Calculated properties

| formula | symmetry | case | theory | remark | result |
|---|---|---|---|---|---|
| low-cristobalite SiO2(101) (single-silanol coverage: 4.9 nm⁻²) | - | band of the torsion of OH bonded to Hf (mixed with the antisymmetric Zr-Cl stretch of Cl bonded to Zr; one mode per cell) at the reacting site after the step Hf-O-H* + ZrCl4 → Hf-O-ZrCl3* + HCl (earlier: HfCl4 binds at O-H and loses Cl as HCl, then H2O replaces the grafted group's Cl with OH, releasing HCl (three times)), in-plane cell area of 1.6 nm² | rev-vdW-DF2 | such values missed their lab check in r2SCAN+rVV10; the product may have lower forms; less sure, as it couples to atoms that were held | harmonic wavenumber 328 cm^-1 |
| clean (0001) surface of β-Si3N4 | - | Si atom (in Cl2Si; bonded to 2 Cl, and to 3 N of the surface) of the adsorbed product of the step SiCl3* → SiCl2* + Cl* (earlier: Si2Cl6 dissociates at its bond to SiCl3; SiCl3 = trichlorosilyl), coverage = 0.67/nm2 | HSE06 ΔSCF on r²SCAN+rVV10 geometries | not checked against measurements; the surface is metastable, as it has a lower form; the product may have lower forms | Si 2p3/2 core-level shift (CLS) from the line of Si with bonds to 3 Cl and to Si in gas-phase Si2Cl6 -0.11 eV |
| zinc-blende GaP | F-43m | vanadium (V, which isn't a vacancy) on Ga's site, in its lowest form at each charge | HSE | not checked against measurements | E_f(strained) − E_f(unstrained) for q = -1 at EF = E_VBM, hydrostatic ΔV/V0 = -1.5% 31 meV; E_f(strained) − E_f(unstrained) for q = -1 at EF = E_VBM, hydrostatic ΔV/V0 = +1.5% -32 meV; formation energy relative to the unstrained crystal at -2% biaxial strain in the (001) plane, most stable orientation, defect charge -1, Fermi energy at the valence band edge -73 meV; formation energy relative to the unstrained crystal at +2% biaxial strain in the (001) plane, most stable orientation, defect charge -1, Fermi energy at the valence band edge -240 meV; formation energy at -1% strain under [110] uniaxial stress relative to the unstrained crystal, charge state -1, energetically most favourable orientation, Fermi level at the valence band maximum -63 meV; formation energy at +1% strain under [110] uniaxial stress relative to the unstrained crystal, charge state -1, energetically most favourable orientation, Fermi level at the valence band maximum -74 meV |
| the gas-phase oxygen transfer IrH(CO)3 + N2O → IrH(O)(CO)3 + N2 | - | - | ωB97X-D3(BJ) | a species has a lower, rearranged form | Ir–O internuclear separation for the new bond in the first-listed product 1.83 Å; Mayer bond order of the new Ir-O bond in the first product 1.37; first product's Hirshfeld charge on iridium 0.14 e |
| dimerized Si(100) (2×1) with a monolayer of F, one on each dimer atom | - | O atom (in C5H2F6O2; bonded to C, and to Si of the surface; accepting an H bond from O) of reacted hexafluoroacetylacetone (enol) (inserted into a surface Si-Si bond), coverage = 0.85/nm2 | HSE06 ΔSCF on r²SCAN+rVV10 geometries | its lab check passed, but had no case like this; other products may be lower | BE(O 1s) relative to E_vac of the surface prior to adsorption (single-line experimental calibration) 538.50 eV |
| Hf | P63/mmc | Pt on Hf's site at the I2 stacking fault on (0001) | r²SCAN | not checked against measurements; a lower structure may be missing | segregation energy at the site closest to the fault plane (negative = bound) -0.245 eV; minimum segregation energy among sites near the fault, negative if attractive -0.292 eV |
| 4H-SiC | - | complex formed by a C vacancy and C-site P (V_C–P_C), at the h site of C and the k site of C, spin moment 0 μB in charge state +1 and 1 μB in charge state 0 | HSE | one charge is never the lowest (negative U); from an extrapolated curve; such barriers missed their lab check, and real ones can be far lower | ΔEb for electron capture, q = +1 (classical, from potential energy curves along the configuration coordinate) 0.08 eV; classical hole trapping barrier from configuration-coordinate potential energy curves, defect charge 0 before capture 1.41 eV |
| bare Co(0001) | - | Cl atom (bonded to 3 Co of the surface; one of 4 alike) of reacted GeCl4 (split into Ge (on Co) and 4 × Cl (on Co)), coverage 1.19 per nm² | r²SCAN ΔSCF on r²SCAN+rVV10 geometries | its lab check passed, but had no case like this; other products may be lower | Cl 2p3/2 binding energy (referenced to the Fermi level, calibrated to one measured line) 198.63 eV |
| HfZrO4 | #7 | complex formed by Hf-site Ti and O-site C (Ti_Hf–C_O), polar orthorhombic phase, Hf and Zr in alternate (001) planes, charge -1, spin 1/2, on the O site with 2 Hf and 1 Zr at a mean 2.11 Å, about C1 symmetry, nucleus: Hf with 6 O at 2.04 to 2.27 Å and 1 C at 2.25 Å, 2.25 Å from the atom with the most spin | DD-PBE0 on HSE06 geometries | this charge is never the stable one | net spin within the atom's Voronoi cell 0.006 electrons |
| perovskite CaTiO3 with 4 Ba for Ca and 4 Hf for Ti in 8 formula units | - | one quasi-random cell, stress-free, space group P1 | HSE06 on r²SCAN+rVV10 geometries | not checked against measurements | computed VBM–CBM gap 4.14 eV |
| NiCl2(10-14) with a single NiCl2 unit added | - | reaction Ni(OCH3)2* → Ni(OCH3)2(g) at the added Ni atom (originally bonded to 4 Cl), surface area of 1.44 nm² per cell | HSE06-D3(BJ)//r²SCAN+rVV10 | not checked against measurements | desorption energy (E_des) of the etch product 2.19 eV |
| amorphous InGaZnO4 (cooled at 3 K/ps) | - | Zn atom (bonded to 5 O; 2.44 Å from the defect) at interstitial H (charge -1; as a hydroxyl; nearest metals Ga at 2.4 Å, Zn at 2.4 Å, In at 2.5 Å, In at 2.8 Å and Ga at 3.3 Å) | HSE06 on r²SCAN geometries | such values missed their lab check; a learned potential made the glass; it may ionize in a larger cell; metals trap two of the electrons, and in HSE06 such forms are almost never as stable as charge +1; includes a lasting rearrangement of the glass | C_Q(⁶⁷Zn) -18.9 MHz |
| amorphous In-Ga-Zn oxide (In:Ga:Zn = 2:3:1) | - | O atom (bonded to 1 In and 2 Ga at 1.81 to 2.17 Å), defect-free, quenched sample 5 | LAK on r²SCAN geometries | such values missed their lab check; a learned potential made the glass | ¹⁷O quadrupolar coupling constant C_Q 5.47 MHz |
| isolated In adatom on clean m-ZrO2(-111) | - | - | rev-vdW-DF2 | the same calculation in r2SCAN+rVV10 missed its lab check on metal adatoms | energy of adsorption from the free atom (negative for stable adsorption) -1.381 eV |
| m-HfO2 | - | complex formed by Hf-site Nb and O-site F (Nb_Hf–F_O), charge -1, spin 1/2, on the O site with 3 Hf at a mean 2.08 Å, about C1 symmetry, nucleus: Hf with 7 O at 2.01 to 2.29 Å, 4.01 Å from the atom with the most spin | DD-PBE0 on HSE06 geometries | this charge is never the stable one | net spin within the atom's Voronoi cell 0.004 electrons |
| tetragonal ZrSiO4 | #141 | complex formed by H in an interstitial position and Si-site Al (H_i–Al_Si), ground-state configuration in each charge state | HSE | the supercell may bias an open shell's anisotropy; not checked against measurements | (+1/0) charge transition level above the VBM at -1.5% hydrostatic volume change 0.258 eV; (+1/0) charge transition level above the VBM at +1.5% hydrostatic volume change 0.279 eV; (+1/0) charge transition level above the VBM at -2% biaxial strain in the (001) plane 0.248 eV; (+1/0) charge transition level above the VBM at +2% biaxial strain in the (001) plane 0.280 eV; ε(+1/0) − E_VBM for the lowest-energy orientation under [100] uniaxial stress at -1% strain 0.234 eV; ε(+1/0) − E_VBM for the lowest-energy orientation under [100] uniaxial stress at +1% strain 0.244 eV |
| gaseous GaMe(OMe)2 | - | name: dimethoxo(methyl)gallium | binary-encounter-Bethe (BEB) theory on G0W0 levels//ωB97X-D3(BJ) | not checked against measurements | total ionisation cross section σ_ion for 12 eV electrons 0.497 Å²; total ionisation cross section σ_ion for 15 eV electrons 1.76 Å²; total ionisation cross section σ_ion for 20 eV electrons 5.12 Å²; total ionisation cross section σ_ion for 30 eV electrons 10.1 Å²; total ionisation cross section σ_ion for 50 eV electrons 14.5 Å²; total ionisation cross section σ_ion for 70 eV electrons 15.8 Å² |
| gaseous Rh(O)H2 | - | name: dihydridooxorhodium | G0W0@ωB97X-D3(BJ)//ωB97X-D3(BJ) | not checked against measurements | binding energy of the occupied level numbered 7 from the HOMO, degenerate sets counted once 12.6 eV; binding energy of the occupied level numbered 8 from the HOMO, degenerate sets counted once 12.8 eV; binding energy of the occupied level numbered 9 from the HOMO, degenerate sets counted once 13.2 eV; binding energy of the occupied level numbered 10 from the HOMO, degenerate sets counted once 14.1 eV; binding energy of the occupied level numbered 11 from the HOMO, degenerate sets counted once 14.2 eV; binding energy of the occupied level numbered 12 from the HOMO, degenerate sets counted once 14.5 eV |
| the reaction Ti(CH3CH(CH3)O)4(g) + 7/2 N2H4(g) → TiN(s) + 4 CH3C(CH3)O(g) + 6 NH3(g) | - | - | rev-vdW-DF2 | this method missed its lab check, putting depositions too far uphill | electronic energy change of the reaction, ΔE -2.39 eV; ΔG_rxn (200 °C, each gas at 1 bar) -7.14 eV; ΔG_rxn (300 °C, each gas at 1 bar) -8.02 eV; ΔG_rxn (400 °C, each gas at 1 bar) -8.89 eV |
| Al7BN8 | Cm | interstitial Cr, an ordered alloy | DD-RSH-CAM | a lower state may be missing; less sure for a partly filled d or f shell; this method missed its lab check | (+1/+3) charge transition level above the VBM 2.76 eV; (+1/+3) charge transition level below the CBM 3.13 eV; (0/+1) charge transition level above the VBM 3.66 eV; donor ionization energy (0/+1) 2.23 eV |
| wurtzite AlN | - | complex formed by a N vacancy and Al-site Ga (V_N–Ga_Al), charge -2, spin 1/2, about Cs symmetry, nucleus: Al with 3 N at 1.99 to 2.01 Å, with the most spin | DD-PBE0 on HSE06 geometries | - | ²⁷Al CQ 5.20 MHz; net spin within the atom's Voronoi cell 0.227 electrons |
| Mo5Si3 | I4/mcm | W5Si3-type structure, in tension along [110], other stresses relaxed | RPBE | past the first instability in r2SCAN | true stress at 12.5% elongation 23.9 GPa; true stress at 15% elongation 25.1 GPa; true stress at 17.5% elongation 25.5 GPa; true stress at 20% elongation 25.5 GPa; true stress at 22.5% elongation 25.3 GPa; true stress at 25% elongation 24.6 GPa |
| surface reaction (CH3)2NNH2* → N(CH3)2* + NH2* on Ru(0001) precovered with 1.9 (Cp)/nm² | - | in-plane cell area 1.59 nm² | optB88-vdW//rev-vdW-DF2 | the same calculation in rev-vdW-DF2 missed its lab check on clean surfaces' barriers | forward barrier Ea,fwd, referenced to the adsorbed reactant 0.32 eV |
| Ga on Ru's site in amorphous Ru37Ta37N26 | - | mean over sites | PBEsol on r²SCAN geometries | not checked against measurements; a learned potential made the glass; some hops differ from the host atom's; only 1 site gave a value; sites were chosen for an easy hop of the host's atom | solute–vacancy binding energy for an adjacent Ru vacancy (positive = attraction) -0.48 eV |